Simulation summary

| formula | symmetry | system | theory | calculated band gap [eV] |
|---|---|---|---|---|
| LaB<sub>4</sub>C<sub>4</sub> | P-6m2, No. 187 | +1.2% biaxial strain in the (0001) plane | MS1 | 0.0 |
| CO<sub>2</sub> | P4<sub>2</sub>/mnm, No. 136 | at 3 GPa | HSE06+D3 | 8.5 |